DFT results

Ta4Al5 [I4/mmm] by r2SCAN => shear modulus 89 GPa, Young's modulus 224 GPa
Zr3P [P42/n], (101) surface by r2SCAN => surface energy 1.88 J/m2
Ge3Si [P-4m2] by r2SCAN => net magnetic moment 0.00 μB/atom
O'3-NiNaO2 [C2/m, #12], temperature: 300 by HSE06 (remark: without scattering by spins) => lattice thermal conductivity in its best direction at 300 K by the Boltzmann equation in HSE06 33.36 W/(m K), mean lattice thermal conductivity with one isotope of each element at 300 K by the Boltzmann equation in HSE06 17.82 W/(m K), lattice thermal conductivity along a at 300 K by the Boltzmann equation in HSE06 11.59 W/(m K), lattice thermal conductivity along b at 300 K by the Boltzmann equation in HSE06 33.36 W/(m K), lattice thermal conductivity along c at 300 K by the Boltzmann equation in HSE06 7.75 W/(m K)
tetragonal ZnCuAgSiTe4 [I-4, #82] by HSE06 => calculated least direct gap 1.66 eV
trigonal PbGe2O6 [P-31m, #162] by r2SCAN => formation energy -1.54 eV/atom
hexagonal Nb3CoSe6 [P6322, #182] by r2SCAN => bulk modulus 75 GPa
trigonal ZrLi2N2 [P-3m1, #164] by r2SCAN, of the electrons alone, at long wavelengths => birefringence 0.549, refractive index 2.610
tetragonal NiZr2 [I4/mmm, #139], (105) surface by r2SCAN => work function 3.49 eV
trigonal ordered Mg0.5Hg0.5Se0.5S0.5 [P3m1, #156] by AMSET without the carriers' screening of phonons (r2SCAN's bands fitted to HSE06's, with spin-orbit coupling) => mobility of holes at 900 K by AMSET 3 cm²/(V s), peak power factor with holes at 900 K by AMSET 8.9 μW/(cm K²), Seebeck coefficient with 10¹⁹ holes per cm³ at 900 K by AMSET 531 μV/K, peak figure of merit with holes at 900 K for an assumed lattice 0.53, mobility of holes at 900 K by AMSET along the second-best axis 3 cm²/(V s), rate at which polar phonons scatter holes in the pure crystal at 900 K 519.3 per ps
monoclinic NOCl [P21/m, #11] by optB86b-vdW => density 2.07 g/cm³, energy above competing phases 94 meV/atom
rhombohedral PbTh2C [R-3m, #166] by the bands' velocities (r2SCAN, with PBEsol's spin-orbit correction) => plasma energy in r2SCAN, with any correction for spin-orbit coupling 4.13 eV